We ran r²SCAN+U on Ni$_2$ScSbO$_6$(11-20) surface in R3 (terminated by O over O, O and Ni$_2$ScSb, from the bulk band edges) and found that its E$_{vac}$ − E$_{CBM}$ is 3.78 eV.
We ran r²SCAN+U on the (110) surface plane of double perovskite Ba2CoO6W (outermost layer 2 O, subsurface Ba2CoWO2, from the bulk band edges) and found that its E$_{vac}$ − E$_{CBM}$ is 3.19 eV.
When BaPr$_2$MnS$_5$(101) surface in I4/mcm (terminated by Pr over S, from the bulk band edges) is calculated with r2SCAN (remark: 4f levels left out), the E$_{vac}$ − E$_{CBM}$ is 2.77 eV.
When the (110) surface of chalcopyrite CdGeP2 in I-42d (ending in P over CdGe, from the bulk band edges) is calculated with HSE06, the E$_{vac}$ − E$_{CBM}$ is 3.89 eV. In the lab, CdGeP2 (chalcopyrite, I-42d) shows an electron affinity of 3.98 eV.
When Te$_2$O$_3$F$_2$(001) surface in P-1 (terminated by F over OF, from the bulk band edges) is calculated with HSE06, the E$_{vac}$ − E$_{CBM}$ is 3.34 eV.
When ramsdellite titanium dioxide(001) surface (terminated by O over O and Ti, from the bulk band edges) is calculated with HSE06, the E$_{vac}$ − E$_{CBM}$ is 4.45 eV. As measured, TiO2 (phase not stated) has an electron affinity of 4.1 eV.
When the (100) surface of VRhAs in Pnma (ending in V over Rh, from the bulk band edges) is calculated with r2SCAN, the E$_{vac}$ − E$_{CBM}$ is 3.75 eV.
We ran HSE06 on AgAs2CuSr2(11-24) surface in P-6m2, #187 (outermost layer AgAs2CuSr2, subsurface AgAs2CuSr2, from the bulk band edges) and found that its E$_{vac}$ − E$_{CBM}$ is 2.63 eV.
When GdBiO$_3$(010) surface in Cm (terminated by Gd over 2 O, from the bulk band edges) is calculated with r2SCAN, the E$_{vac}$ − E$_{CBM}$ is 1.02 eV.
We ran r²SCAN+rVV10 on RbNb$_4$Br$_{11}$(001) surface in Pmma (terminated by a half-occupied layer of Rb over Br, from the bulk band edges) and found that its E$_{vac}$ − E$_{CBM}$ is 3.89 eV.
We ran r2SCAN on the (100) surface of AgMgVO4 in Pnma (ending in half a plane of Mg over 3 O, from the bulk band edges) and found that its E$_{vac}$ − E$_{CBM}$ is 2.94 eV.
We ran HSE06 on the (010) surface of NiMnIn2O6 in P21/c (ending in O over O and InO, from the bulk band edges) and found that its E$_{vac}$ − E$_{CBM}$ is 4.31 eV.
When ordered In$_{0.875}$Al$_{0.125}$P(100) surface in F-43m (terminated by a half-occupied layer of In over 4 P, from the bulk band edges) is calculated with HSE06, the E$_{vac}$ − E$_{CBM}$ is 3.40 eV.
When Sr$_2$FeSbO$_6$(001) surface in I4/m (terminated by FeSbO$_4$ over Sr$_2$O$_2$, from the bulk band edges) is calculated with r²SCAN+U, the E$_{vac}$ − E$_{CBM}$ is 3.46 eV.
We ran r2SCAN on the (10-1) surface of La3AlCrS7 in P21 (ending in S over S and La, from the bulk band edges) and found that its E$_{vac}$ − E$_{CBM}$ is 3.90 eV.
When K(NH$_3$)$_2$NH$_2$(010) surface in C222$_1$ (terminated by 2 H over 2 N, from the bulk band edges) is calculated with r²SCAN+rVV10, the E$_{vac}$ − E$_{CBM}$ is 0.44 eV.